crystal & space group & system & method & remark & result \\
\hline
gaseous OsOCl & - & name: chlorooxoosmium & ωB97X-D3(BJ) & - & harmonic wavenumber (mode 1 of 3 in ascending order) 143 cm-1; harmonic wavenumber (mode 2 of 3 in ascending order) 417 cm-1; harmonic wavenumber (mode 3 of 3 in ascending order) 1080 cm-1 \\
Zr(NMe2)4 adsorbed on hydroxylated monoclinic HfO2(-111), with 2.3 terminal OH and 2.3 bridging OH per nm² & - & undissociated, 0.76 molecules/nm² & rev-vdW-DF2//r²SCAN+rVV10 & not checked against measurements; at best metastable, as a reacted form is lower in r2SCAN+rVV10 & adsorption energy (negative if bound) -2.51 eV \\
first transition state in the aqueous cleavage of the Si-Ge bond of Si(GeH3)(OH)2-GeH3 (a cluster model of SiGe) by F⁻ with NH4⁺ & - & 3 further explicit waters, etchant at 1 mol/L, its parts already together, associative path; at this point: Si-F forms & ωB97M-V/SMD//B3LYP-D4 & - & Si-Ge Wiberg bond order (bond to the leaving group) 0.83; intrinsic atomic orbital charge on the central Si 1.22 e; intrinsic atomic orbital charge on the leaving Ge 0.08 e; Si-F Wiberg bond order (forming bond) 0.23 \\
nickel substituted for one titanium atom lying 1.3 Å beneath the aluminum-terminated (110) surface of gamma TiAl & - & Miller indices in the 4-atom cell setting & rev-vdW-DF2 & this method missed its lab check on pure metals & substitution energy (Ni taken from ferromagnetic solid Ni, Ti returned to solid Ti) 0.16 eV; segregation energy (from the like site 4.2 Å deep, negative if this site is favored) -0.09 eV \\
gaseous Pt(CO)4 & - & name: tetracarbonylplatinum & ωB97M-V//ωB97X-D3(BJ) & - & Pt 5d share of the orbital emptied by vertical ionization 51 %; C 2p share of the orbital emptied by vertical ionization 17 %; C 2s share of the orbital emptied by vertical ionization 16 %; O 2p share of the orbital emptied by vertical ionization 11 %; share of the orbital emptied by vertical ionization that lies outside the free atoms' occupied shells 5 %; root-mean-square radius of the orbital emptied by vertical ionization 1.7 Å \\
ZnGaInO$_{4}$ & P2/m & nitrogen–silicon complex (NO–SiGa), Ga and Zn ordered in rows, charge +1, spin 1/2, on the O site with 2 Ga and 2 Zn at a mean 2.03 Å, about C1 symmetry, nucleus: O with 1 Si at 1.69 Å and 3 In at 2.27 to 2.32 Å, 2.6 Å from the atom with the most spin & r²SCAN on HSE06 geometries & - & quadrupole coupling eQVzz/h of ¹⁷O -2.21 MHz; net spin on the atom (in its Voronoi cell) 0.042 electrons \\
4H-SiC(0001), with one H on each top Si atom, after replacing 1.0 H per nm² by F & - & 0.98 nm² slab cell & r²SCAN+rVV10 & on the hexagonally stacked one of this polytype's two terraces & mean Bader charge before the modification (surface Si bonded to 1 F of the added atoms) 2.87 e; mean Bader charge after the modification (surface Si bonded to 1 F of the added atoms) 3.05 e; mean length of the intact back bonds to C before the modification (surface Si bonded to 1 F of the added atoms) 1.879 Å; mean length of the intact back bonds to C after the modification (surface Si bonded to 1 F of the added atoms) 1.864 Å \\
hydrogenated amorphous silicon carbonitride (SiCN:H) with 21% H (modelled as Si46N32C26H28) & - & reaction Si-C + HF → Si-F + H-C of one molecule with one Si-C bond, at one 1.88 Å bond picked as typical, with the attacked Si bonded to 4 C, and the leaving C to 1 H and 3 Si at angles of 92°, 113° and 137° to the bond & PBE0-D3(BJ) on r²SCAN+rVV10 geometries & not checked against measurements; the glass is a bond-switching model; this glass's gap and easiest reactions may be those of defects & energy of the molecule beside the bond before it reacts (relative to the free gas and the empty glass) -0.04 eV \\
5-layer stack of BN in Ab Bc Ab Ca Ac stacking & - & bottom-up stacking notation, uppercase anions & rev-vdW-DF2 with spin-orbit coupling & not checked against measurements & valence band maximum relative to the vacuum above (at 0.95 of the way from Γ to K) -6.040 eV; share of the valence band maximum on layer 1 from the bottom 0.00 %; share of the valence band maximum on layer 2 from the bottom 0.00 %; share of the valence band maximum on layer 3 from the bottom 1 %; share of the valence band maximum on layer 4 from the bottom 37 %; share of the valence band maximum on layer 5 from the bottom 63 % \\
an intermediate of the gas-phase ligand exchange Ni(acac)2 + AlH3 → NiH(acac) + AlH2(acac) & - & triplet, with both the old and the new bonds; acac: acetylacetonate & ωB97M-V//ωB97X-D3(BJ) & not checked against measurements; a ground state's spin is unsure & enthalpy at 298 K relative to the separated reactants -152.2 kJ/mol \\
the gas-phase dissociative ionization e⁻ + n-C4H10 → nBu + H⁺ + 2 e⁻ & - & parent molecule: butane & PBE0-D3(BJ)//ωB97X-D3(BJ) & - & thermochemical threshold energy at 0 K 17.77 eV \\
gaseous Nb(SH)3 & - & name: tris(sulfanyl)niobium & PBE0-D3(BJ)//ωB97X-D3(BJ) & not checked against measurements; the neutral has a lower form & vertical ionization energy 7.81 eV; adiabatic ionization energy 7.37 eV; vertical electron affinity 1.30 eV; adiabatic electron affinity (the anion is rearranged) 3.02 eV \\
additional aluminum atom in the amorphous Zr$_{61}$Ni$_{39}$ matrix & - & geometry-optimized from the largest cavities, site average & RPBE on r²SCAN geometries & not checked against measurements; a learned potential made the glass & solution energy (against bulk Al) -0.51 eV \\
free-standing wurtzite (P6_3mc) GaN(11$\bar{2}$0) slab with 5 cation layers & - & pristine surface & r²SCAN+rVV10 & not checked against measurements & mean cation Bader charge in cation layer 1 (counted from the surface, mean of both faces) 1.52 e; mean cation Bader charge in cation layer 2 (counted from the surface, mean of both faces) 1.62 e; mean cation Bader charge in cation layer 3 (counted from the surface, mean of both faces) 1.60 e \\
gas-phase reaction RhCp(chd) → Rh(chd) + Cp & - & chd: 1,3-cyclohexadiene & a collision-limit estimate on ωB97M(2)//PBE0-D3(BJ) & not checked against measurements; far from the other functionals; a structure keeps a stray imaginary mode & log10 of an upper bound on the high-pressure rate constant in s⁻¹ (200 °C) -33.1; log10 of an upper bound on the high-pressure rate constant in s⁻¹ (300 °C) -23.7; log10 of an upper bound on the high-pressure rate constant in s⁻¹ (400 °C) -17.1 \\
isolated neutral W–Pt atom pair & - & lowest-energy electronic solution found, vs. two non-interacting atoms & scalar-relativistic Hartree-Fock & not checked against measurements; lacks spin-orbit coupling, which matters here & interaction energy (1.1 Å apart) 184.0 eV; interaction energy (1.2 Å apart) 113.9 eV; interaction energy (1.3 Å apart) 70.83 eV; interaction energy (1.4 Å apart) 44.30 eV; interaction energy (1.5 Å apart) 27.90 eV; interaction energy (1.6 Å apart) 17.54 eV \\
gas-phase reaction PI → P + I & - & - & CCSD(T)//PBE0-D3(BJ) & - & bond dissociation enthalpy at 298 K 196.2 kJ/mol \\
otherwise H-passivated Si(001)-(2×1) surface & - & band of the Si-H stretch of SiH bonded to three Si (2 modes per cell) at the reacting site after the step Cl* + H* → HCl(g) (with one atom from each of two neighbouring top atoms that aren't dimerised (SiH-Cl and SiH-H); each site atom also has an outer H), 2.4 nm² per periodic cell & DFT-PBEsol & the product may have lower forms & mean length of the stretching bonds 1.506 Å \\
reaction Mo(PhEt)2* → Mo(cyclo[C(CHCH3)CHCHCHCHCH])(PhEt)* + H* on Mo(110) precovered with 4.6 NH per nm² & - & 1.75 nm² cell, PhEt: ethylbenzene & rev-vdW-DF2 & - & C-H distance in the transition state (breaking bond) 1.45 Å; magnitude of the transition state's imaginary frequency (rigid slab) 875 cm-1; net Bader charge on the adsorbate in the transition state -0.99 e; zero-point correction to the forward barrier -0.15 eV \\
Cu$_{2}$O(100) with a bridging OH density of 5.6 nm⁻², as a model of the native oxide on Cu & - & reaction O-H* + HfCl4 → O-HfCl3* + HCl, in-plane cell area 1.43 nm² & HSE06-D3(BJ)//r²SCAN+rVV10 & r2SCAN+rVV10 missed its lab check on barriers & activation barrier (from the adsorbed state) 1.00 eV; transition-state energy (relative to the separated reactants) -0.92 eV \\
aqueous half-reaction [MoF3(OH)(H2O)2] + H⁺ + e⁻ ⇌ [MoF3(H2O)3] & - & - & LC-ωPBE-D3(BJ)/SMD//B3LYP-D4 with no outer waters & the same calculation in ωB97M-V/SMD missed its lab check; the method's mean absolute error on like measurements is 0.44 V & standard reduction potential vs SHE 0.01 V \\
AlHf & Cmcm & vacancies created by randomly removing Hf atoms, Hf-site fraction 12%, overall site fraction 6.2/100 & DFT-PBEsol & - & typical distance from Hf to the nearest Hf 3.12 Å; typical distance from Hf to the nearest Al 2.83 Å; typical distance from Al to the nearest Al 2.60 Å \\
wurtzite GaN with Lu on 16.7% of the cation sites & - & stress-free, one quasi-random Ga40Lu8N48 cell, uniform polarization reversal through the layered hexagonal structure & HSE06 on r²SCAN+rVV10 geometries & - & computed band gap (at the transition state) 2.41 eV \\
amorphous SiO$_{2}$ surface with 1.4 free OH/nm² & - & etch step (*O)2SiF2 + HCl(g) → (*O)SiClF2 + *OH (HCl breaking the Si-O back bond; once the site has reacted with 1 HF), Si site with initial bond lengths Si-F 1.58, 1.58 Å and Si-O 1.59, 1.60 Å, breaking the 1.60 Å bond, 1.45 nm² cell & r²SCAN+rVV10 & one patch of a glass that a learned potential made; one site of one small amorphous model; the surface is metastable, as it has a lower form & change in the cell's outward dipole (with the products adsorbed, from the surface before the step) 0.10 e Å \\